DFT results

At the r2SCAN level, H_i in amorphous InGaZnO4 (one H–Zn bond (1.67 Å) and one H–In bond (1.91 Å), first O neighbour of H at 2.31 Å, defect in the 0 charge state) (remark: a learned potential made the glass) shows a Bader atomic charge of H of -0.24 e.

At the r2SCAN level, a V_O filled by one H in amorphous In-Ga-O, In:Ga = 1:5 (one H–Ga bond (1.58 Å) and one H–In bond (2.10 Å), first O neighbour of H at 2.61 Å, defect in the 0 charge state) (remark: a learned potential made the glass) shows a Bader atomic charge of H of -0.43 e.

According to r2SCAN, one H trapped in an O vacancy in amorphous Ga2O3 (total charge 0, r(Ga–H) = 1.56 Å, r(H···O) = 2.51 Å to the nearest O) (remark: a learned potential made the glass) has a Bader atomic charge of H of -0.43 e.

At the r2SCAN level, H_O (one H on an O site) in amorphous In-Ga-Zn oxide with In:Ga:Zn = 2:3:1 (one H–Ga bond (1.65 Å) and one H–In bond (1.95 Å), first O neighbour of H at 2.58 Å, defect in the 0 charge state) (remark: a learned potential made the glass) shows a Bader atomic charge of H of -0.49 e.

At the r2SCAN level, interstitial hydrogen in amorphous indium gallium zinc oxide (In:Ga:Zn = 2:1:3) (defect charge 0, three Zn–H bonds of 1.71, 1.78 and 2.05 Å, nearest O at 2.52 Å from H) (remark: a learned potential made the glass) shows a Bader atomic charge of H of -0.30 e.

At the r2SCAN level, H_O (one H on an O site) in amorphous In-Ga-Zn oxide with In:Ga:Zn = 1:1:2 (one H–Ga bond (1.79 Å) and one H–In bond (1.92 Å), first O neighbour of H at 2.75 Å, defect in the 0 charge state) (remark: a learned potential made the glass) shows a Bader atomic charge of H of -0.38 e.

According to r2SCAN, an O vacancy holding one H in amorphous In-Ga-Zn oxide (In:Ga:Zn = 5:1:6) (charge 0, with H bonded to Zn at 1.72 Å, Zn at 1.79 Å, and 2.59 Å from the nearest O) (remark: a learned potential made the glass) has a Bader atomic charge of H of -0.46 e.

At the r2SCAN level, the bound vacancy–hydrogen pair in wolfram (W) (space group Im-3m) (H adjacent to 5 W) shows a q_Bader(H) of -0.39 e and a V_Bader(H) of 4.9 Å^3.

At the r2SCAN level, a V_O filled by one H in amorphous Sn-Zn-O, Sn:Zn = 1:2 (total charge 0, r(Sn–H) = 1.83 Å, r(H···O) = 2.58 Å to the nearest O) (remark: a learned potential made the glass) shows a Bader atomic charge of H of -0.48 e.

According to r2SCAN, interstitial hydrogen in amorphous indium gallium zinc oxide (In:Ga:Zn = 1:3:2) (one H–Zn bond (1.62 Å) and one H–In bond (2.17 Å), first O neighbour of H at 2.25 Å, defect in the 0 charge state) (remark: a learned potential made the glass) has a Bader atomic charge of H of -0.34 e.

At the r2SCAN level, interstitial H in amorphous In-Ga-Zn oxide (In:Ga:Zn = 1:3:6) (charge 0, with H bonded to Zn at 1.71 Å, Zn at 1.72 Å, and 2.43 Å from the nearest O) (remark: a learned potential made the glass) shows a Bader atomic charge of H of -0.20 e.

According to r2SCAN, H_O (one H on an O site) in amorphous In-Ga-Zn oxide with In:Ga:Zn = 3:1:1 (one H–Zn bond (1.73 Å) and one H–In bond (1.98 Å), first O neighbour of H at 2.72 Å, defect in the 0 charge state) (remark: a learned potential made the glass) has a Bader atomic charge of H of -0.50 e.

At the r2SCAN level, H interstitial in amorphous Ga-Zn-O (Ga:Zn = 1:2) (charge state 0, H bonded to two Zn atoms (1.68 and 1.85 Å), closest O 2.51 Å away from H) (remark: a learned potential made the glass) shows a Bader atomic charge of H of -0.21 e.

According to RPBE, H trapped at a vacancy in Co (space group P63/mmc) (ferromagnetic, H next to 5 Co) has a q_Bader(H) of -0.26 e, a V_Bader(H) of 3.7 Å^3, a H magnetic moment of 0.02 Bohr magnetons and a Δμ_tot relative to the defect-free crystal of -1.6 Bohr magnetons.

According to r2SCAN, the V_Al–H complex in trinickel aluminide (Ni3Al) (space group Pm-3m) (5 Ni adjacent to H, one Ni atom relocated from its regular position to one of the Al sites) (remark: run without spin, though r2SCAN would give the crystal moments) has a q_Bader(H) of -0.21 e and a V_Bader(H) of 3.4 Å^3.

According to r2SCAN, interstitial H (H(i)) diffusion in niobium trialuminide (NbAl3) (space group I4/mmm) (highest-energy transition state of (001) in-plane migration, H with 2 Al and 1 Nb neighbors) has a q_Bader(H) of -0.99 e and a V_Bader(H) of 6.5 Å^3.

At the r2SCAN level, an O vacancy holding one H in amorphous In-Ga oxide (In:Ga = 1:1) (charge 0, with H bonded to In at 1.77 Å, In at 1.91 Å, and 2.34 Å from the nearest O) (remark: a learned potential made the glass) shows a Bader atomic charge of H of -0.43 e.

According to r2SCAN, an O vacancy holding one H in amorphous In-Ga-Zn oxide (In:Ga:Zn = 1:2:1) (charge 0, with H bonded to Ga at 1.58 Å, Ga at 1.99 Å, and 2.66 Å from the nearest O) (remark: a learned potential made the glass) has a Bader atomic charge of H of -0.43 e.

At the r2SCAN level, an extra H atom in amorphous MoN (in one cell, at the most stable site, with nearby atoms N 1.03, Mo 2.48, N 2.61 Å away) (remark: a learned potential made the glass) shows a Bader atomic charge q(H) of 0.38 e, an approximate partial atomic volume of hydrogen of 1.0 Å^3 and a greatest distance moved by a host atom (one of the molybdenum atoms) of 0.19 Å.

According to r2SCAN, interstitial H (H(i)) diffusion in palladium (Pd) (space group Fm-3m) (at the highest-energy saddle point for 3D diffusion, H coordinated by 3 Pd) (remark: run without spin, though r2SCAN would give the crystal moments) has a q_Bader(H) of -0.03 e and a V_Bader(H) of 2.5 Å^3.

According to r2SCAN, interstitial H (H(i)) in titanium monosilicide (TiSi) (space group Pnma) (H at its preferred site, with 4 Ti and 4 Si in its coordination shell) has a q_Bader(H) of -0.55 e and a V_Bader(H) of 4.7 Å^3.

According to r2SCAN, H migration by the interstitial mechanism in TiAlN2 (space group I41/amd) (at the highest saddle for diffusion in three dimensions, H next to 1 N and 1 Ti) has a q_Bader(H) of -0.08 e and a V_Bader(H) of 2.4 Å^3.

According to r2SCAN, interstitial H at the coherent twin boundary on (112) in Nb (space group Im-3m) (after sliding sideways from the ideal structure) has a QTAIM charge of H at the energetically most favorable site in the fault of -0.69 e, a nearest-neighbor distance of H at the most stable fault site of 1.915 Å, a hydrogen Bader net charge away from the fault (bulk-like site) of -0.70 e, a H nearest-neighbour distance far from the fault plane of 1.909 Å and a defect relaxation volume away from the fault, in the bulk-like region of 3.1 Å^3.

According to r2SCAN, interstitial H (H(i)) in platinum dialuminide (PtAl2) (space group Fm-3m) (lowest-energy site, H coordinated by 1 Pt) has a q_Bader(H) of -0.28 e and a V_Bader(H) of 5.2 Å^3.

According to r2SCAN, H migration by the interstitial mechanism in Ti2AlC (space group P63/mmc) (at the highest saddle for diffusion within the (001) plane, H next to 1 Al and 2 Ti) has a q_Bader(H) of -0.92 e and a V_Bader(H) of 7.2 Å^3.

According to r2SCAN, interstitial H in amorphous In-Ga-Zn oxide (In:Ga:Zn = 4:1:1) (charge 0, with H bonded to Zn at 1.73 Å, and 2.21 Å from the nearest O) (remark: a learned potential made the glass) has a Bader atomic charge of H of -0.19 e.

According to r2SCAN, an extra H atom in amorphous Pd80Si20 (in one cell, at the highest saddle of the easiest endless path, with nearby atoms Pd 1.74, Pd 1.75, Pd 1.82 Å away) (remark: a learned potential made the glass) has a Bader atomic charge q(H) of -0.08 e, an approximate partial atomic volume of hydrogen of 4.0 Å^3 and a greatest distance moved by a host atom (one of the palladium atoms) of 0.16 Å.

According to r2SCAN, the V_Sc–H complex in ScAl (space group Pm-3m) (H adjacent to 2 Al and 3 Sc) has a q_Bader(H) of -0.99 e and a V_Bader(H) of 8.8 Å^3.

According to r2SCAN, interstitial H (H(i)) diffusion in molybdenum mononitride (MoN) (space group Pnma) (at the highest saddle for diffusion along [010], H next to 1 N, host N displaced off the lattice sites) has a q_Bader(H) of 0.16 e and a V_Bader(H) of 1.9 Å^3.

According to r2SCAN, (111) cleavage through a layer of interstitial H in aluminium (Al) (space group Fm-3m) (2 H per primitive in-plane unit cell (planar density 29.04 × 10¹⁴ cm⁻²), electrically neutral cell, fracture plane between layers 2.30 Å apart, H inside the crystal before fracture) (remark: the guests by themselves already part the crystal) has a Bader charge on H (lower of 2 distinct values) of -1.03 e, a net Bader charge of hydrogen, the higher of its 2 different values of -0.70 e, a nearest-neighbor H–Al distance (smaller of 2 distinct values) of 1.719 Å, a distance from hydrogen to the closest aluminum atom (greater of 2 distinct values) of 1.758 Å and an out-of-plane expansion at the sheet of 1.41 Å.

At the r2SCAN level, the V_Al–H complex in Mo3Al (space group Pm-3n) (H adjacent to 3 Mo) shows a q_Bader(H) of -0.39 e and a V_Bader(H) of 4.8 Å^3.

According to r2SCAN, an O vacancy holding one H in amorphous Ga-Zn oxide (Ga:Zn = 1:1) (charge 0, with H bonded to Ga at 1.63 Å, Ga at 2.03 Å, and 2.85 Å from the nearest O) (remark: a learned potential made the glass) has a Bader atomic charge of H of -0.39 e.